rhombohedral HfZn3Ga3 (R-3m), Ni-on-Zn substitution (NiZn), x_Ni = 16.7%; r²SCAN+SOC; density of states within about 0.4 eV of the Fermi energy: 0.429 states/eV per atom